First-principles data

formula; symmetry; system; theory; result
CuHg2BS4; I-4; +0.75% uniaxial deformation along [100]; r2SCAN; "strain energy 0.197 meV/atom; uniaxial stress (tension positive) 0.441 GPa"
LaIr2B2N; I4/mmm; uniaxially strained by +1.6% along [001], zero transverse strain; r2SCAN+rVV10+SOC; "density of states within about 0.2 eV of the Fermi energy 0.194 states/eV per atom; strain energy 3.581 meV/atom; uniaxial stress (tension positive) 5.583 GPa"